Computed values

compound, case, theory, remark, result
organosilicate glass (SiCOH) with CH3/Si = 1 (Si22C22O33H66 model), "one N2 molecule, at the limiting aperture of a single model cell, centered 1.94 Å from the closest atom of the undeformed glass, with a nearest contact of 2.44 Å from diffusant N to network H", PBE0-D3(BJ) on r2SCAN+rVV10 geometries, "not checked against measurements; the glass is a bond-switching model; what the saddle joins is unconfirmed; a lower path may be missing; the top is approximate, as no saddle converged", "activation energy for permeation, from the gas phase to the top of the easiest path through the glass 0.25 eV; percolation barrier for diffusion through the glass, measured from the deepest site 0.46 eV"
single gas-phase pair of neutral As and Sn atoms, "lowest state found, positive when the dipole vector (− to +) points toward Sn", scalar-relativistic r2SCAN, -, μ at 1.3 Å separation 0.36 D; μ at 1.4 Å separation 0.54 D; μ at 1.5 Å separation 0.74 D; μ at 1.6 Å separation 0.93 D; μ at 1.8 Å separation 1.30 D; μ at 2 Å separation 1.63 D
gaseous CF3CH2CF3, "name: 1,1,1,3,3,3-hexafluoropropane", binary-encounter-Bethe (BEB) theory on Hartree-Fock orbitals with an ωB97M-V threshold, not checked against measurements; its ionization threshold is unsure, electron-impact total ionization cross section (TICS) at 200 eV 9.46 Å²; electron-impact total ionization cross section (TICS) at 500 eV 6.38 Å²; electron-impact total ionization cross section (TICS) at 1000 eV 4.09 Å²
"Si(100)-(2×1):H,OH (one of each per dimer, OH at the same end of every dimer in a row)", "band of the bend of OH bonded to Si (2 modes per cell) at the reacting site before the step O-H* + MoO2Cl2 → O-MoO2Cl* + HCl, 1.2 nm² supercell", PBEsol, not checked against measurements, IR intensity per cell with the field normal to the surface 66 km/mol